Computed values

PBEsol run on rock-salt HfN [Fm-3m], Li substituting for Hf, 6.25% Li finished: N(E) within ~0.4 eV of EF = 0.281 states/eV per atom
PBEsol run on PtBi2Se [R-3m, rhombohedral], (11-20) surface, 4.0 Å thin film finished: N(E) within ~0.2 eV of EF = 0.256 states/eV per atom
PBEsol run on Co5Pt2Pd [Pmm2, orthorhombic], substitutional Au impurity at the Pt site (next to 6 Co, 4 Pd and 2 Pt), on 1 of 8 sublattice sites finished: unit cell dimension a = 3.695 Å, length of lattice vector b = 3.703 Å, unit cell dimension c = 7.202 Å, average distance from the impurity site to the 12 nearest atoms = 2.686 Å, ΔV/V (per-atom volumes) = 0.445 %
PBEsol run on SbAlTe3 [P21/m, monoclinic], (010) surface, 8.1 Å thin film finished: calculated energy gap = 1.07 eV
LDA run on LiMn3Pt4Sn4 [P-43m, cubic] finished: net spin moment = 0.89 μB/atom
OFR2 run on B5N3As2 [Cm], Sb substituting for As (site 1 of 2), 1 in 6 (remark: doubtful: it includes the strain energy of another functional's geometry) finished: substitutional energy = 2.99 eV
PBEsol+U run on NaLi2CoF6 [R3] finished: maximum local spin moment = 3.220 μB
r2SCAN+rVV10 run on ScRh3 [Pm-3m, cubic], (311) surface, 7.0 Å thin film finished: surface energy γ = 2.65 J m-2